DFT results

compound & symmetry & observed & theory & remark & result \\
\hline
Zr4GaN2S & P-6m2 & - & r2SCAN & - & density of electronic states at εF 0.35 per eV per atom \\
double perovskite MnNiSm2O6 & - & - & r²SCAN+U & - & number of 5d electrons per samarium atom in filled states 1.2; VBM-referenced center of mass of the occupied Sm 5d partial DOS -3.19 eV; number of 3d electrons per nickel atom in filled states 8.2; VBM-referenced center of mass of the occupied Ni 3d partial DOS -2.83 eV; number of 3d electrons per manganese atom in filled states 4.8; VBM-referenced center of mass of the occupied Mn 3d partial DOS -4.02 eV \\
Pd8BaP2 & C2/m & - & r2SCAN & - & real part of the dielectric function at 633 nm -1.1; imaginary part of the dielectric constant at a wavelength of 633 nm 20 \\
PtV12Si3 & Pmmm & - & r2SCAN & - & 3d-projected local density of states at the Fermi level per eV per vanadium atom 1.09; 5d-projected local density of states at the Fermi level per eV per platinum atom 0.20; 3p-projected local density of states at the Fermi level per eV per silicon atom 0.16 \\
CaNaBr3 & R-3 & - & r²SCAN+rVV10 & - & ratio of bulk modulus to shear modulus 2.67; longitudinal acoustic velocity 3.27 km/s; vt 1.64 km/s; mean sound velocity vm 1.83 km/s; Debye temperature 175 K; theoretical minimum κL 0.37 W/m·K \\
SrHCl & P4/nmm & - & r2SCAN & - & mn* parallel to the (001) plane 0.48 m₀; electron effective mass along the c axis 0.79 m₀ \\
Ga3CuNi4La2 & P-4m2 & - & r2SCAN & - & plasma energy ħω_p 4.25 eV; RMS Fermi velocity 4.21 ×10⁵ m/s; ρλ 11.8 ×10⁻¹⁶ Ω m²; ωp,min 3.03 eV; largest intraband plasma frequency 4.75 eV; ρ0λ along the best axis 9.36 ×10⁻¹⁶ Ω m² \\
Al3Pd12W & P4/mmm & - & r2SCAN & - & ε2 at 3 eV excluding the intraband (Drude) term 18; ε2 at 5 eV excluding the intraband (Drude) term 5.6 \\
CuAu2Zn & P4/mmm & - & r2SCAN & - & 3d-projected local density of states at the Fermi level per eV per copper atom 0.12; 5d-projected local density of states at the Fermi level per eV per gold atom 0.080; 3d-projected local density of states at the Fermi level per eV per zinc atom 0.005 \\
ordered Cs0.5K0.5AuTe & P-3m1 & - & r²SCAN+rVV10 & - & number of 5p electrons per cesium atom in filled states 6.0; centroid of the occupied Cs 5p PDOS (EF = 0) -9.50 eV; number of 3p electrons per potassium atom in filled states 6.0; centroid of the occupied K 3p PDOS (EF = 0) -14.60 eV; number of 5d electrons per gold atom in filled states 9.8; centroid of the occupied Au 5d PDOS (EF = 0) -4.37 eV \\
BiZn2Pd5Ca2 & P4/mbm & - & r2SCAN & - & average Bader volume of Ca 13.3 Å³; average Bader volume of Pd 21.3 Å³; average Bader volume of Zn 13.2 Å³; average Bader volume of Bi 24.8 Å³ \\
PtMgLa & P-62m & - & r2SCAN & - & incompressibility 76 GPa \\
Mg14GaSi & P-6m2 & - & r2SCAN & - & ε2 at 0.5 eV excluding the intraband (Drude) term 166; ε2 at 0.75 eV excluding the intraband (Drude) term 104; ε2 at 1 eV excluding the intraband (Drude) term 76; ε2 at 1.25 eV excluding the intraband (Drude) term 53; ε2 at 1.5 eV excluding the intraband (Drude) term 42; ε2 at 2 eV excluding the intraband (Drude) term 17 \\
Mn3Pr2Sb4S12 & P-1 & - & r2SCAN & - & average Bader charge of Pr 1.96 e; average Bader charge of Mn 1.27 e; average Bader charge of Sb 1.29 e; average Bader charge of S -1.08 e \\
Co6ScGe6 & Imm2 & - & r2SCAN & - & 3d-projected local density of states at the Fermi level per eV per scandium atom 0.33; 3d-projected local density of states at the Fermi level per eV per cobalt atom 0.45; 4s-projected local density of states at the Fermi level per eV per germanium atom 0.012; 4p-projected local density of states at the Fermi level per eV per germanium atom 0.13 \\
In2CaP2 & R-3m & - & HSE06 & - & theoretical lowest direct bandgap 1.26 eV; theoretical band gap with SOC 1.13 eV \\
Np2RbBr11 & Ibam & - & r²SCAN+U & - & shortest Np–Br distance 2.62 Å; shortest Rb–Br distance 3.66 Å \\
HgAsP & P1 & - & r2SCAN & - & theoretical SOC-corrected minimum direct gap 0.39 eV \\
ordered CaNiGe0.5Si0.5 & P4mm & - & r2SCAN & - & stiffness coefficient c11 148 GPa; stiffness coefficient c12 26.1 GPa; stiffness coefficient c13 44.0 GPa; stiffness coefficient c33 88.8 GPa; stiffness coefficient c44 38.8 GPa; stiffness coefficient c66 40.9 GPa \\
Rb2FeTe2 & Ibam & - & r²SCAN+rVV10 & - & energy above the ground-state hull 16 meV atom⁻¹; cohesive energy (E_coh) 3.15 eV atom⁻¹; density 4.28 g/cc; spin-orbit-corrected formation energy per atom -0.823 eV atom⁻¹ \\
SiC & P63mc & SiC (phase not stated): band gap = 3.1 eV (polytype with 50% hexagonality) & HSE06 & - & theoretical energy band gap 2.9 eV \\
AlAu5Sr & I-4m2 & - & r2SCAN & - & unscreened Drude plasma frequency ħω_p 4.57 eV; plasmonic figure of merit −ε′/ε″ at 633 nm 0.39; fraction of incident sunlight absorbed by an opaque specimen 34 %; luminous transmittance T_lum for a 10 nm thin film 25 %; spectral width of the hyperbolic regime 0.00 eV; mean imaginary part of the interband dielectric function from 800 to 2500 nm 38 \\
C12H8CdN2O5 & P-1 & - & r²SCAN+rVV10 & - & number of 2p electrons per nitrogen atom in filled states 3.7; VBM-referenced center of mass of the occupied N 2p partial DOS -4.04 eV; number of 1s electrons per hydrogen atom in filled states 0.6; VBM-referenced center of mass of the occupied H 1s partial DOS -5.74 eV; number of 4d electrons per cadmium atom in filled states 10; VBM-referenced center of mass of the occupied Cd 4d partial DOS -5.99 eV \\
Bi2InRbCs2 & Ibam & - & HSE06 & - & theoretical energy band gap 0.8 eV \\
In2Zn3S6 & P3m1 & - & r²SCAN+rVV10 shifted to the HSE06 gap & - & theoretical absorption onset energy minus bandgap 0.06 eV; threshold energy for direct absorption of 10 per micrometer 2.00 eV; direct absorption coefficient at 589 nm 9.1 per μm; photovoltaic efficiency limit of a 0.5 μm film from direct optical transitions 20.3 % \\
Zn4Eu8Ba5O21 & I4/m & - & r2SCAN & - & energy separation between the spin-up and spin-down valence band maxima 0.54 eV; conduction band edge splitting ΔEc between spin channels 3.29 eV \\
V2FeSe4 & Cm & - & r2SCAN & - & magnetic moment per atom 0.0 Bohr magnetons per atom \\
Zn2MgBa3 & P4/mmm & - & r2SCAN & - & stiffness coefficient c11 34.6 GPa; stiffness coefficient c12 12.0 GPa; stiffness coefficient c13 14.3 GPa; stiffness coefficient c33 32.3 GPa; stiffness coefficient c44 17.7 GPa; stiffness coefficient c66 17.2 GPa \\
ZnCd2O3 & Imm2 & - & HSE06 & - & theoretical lowest direct bandgap 1.26 eV; theoretical band gap with SOC 1.25 eV; theoretical SOC-corrected minimum direct gap 1.25 eV \\
GaAgCa2 & Amm2 & - & r2SCAN & - & V/N 26 Å³/atom \\
CaNiCu & Cm & - & r2SCAN & - & density of electronic states at εF 0.57 per eV per atom \\
TiNbSi2Sb2 & P4mm & - & r2SCAN & metallic, and in good metals electrons carry most of the heat & ratio of bulk modulus to shear modulus 1.25; longitudinal acoustic velocity 6.28 km/s; vt 3.90 km/s; mean sound velocity vm 4.30 km/s; Debye temperature 488 K; theoretical minimum κL 1.1 W/m·K \\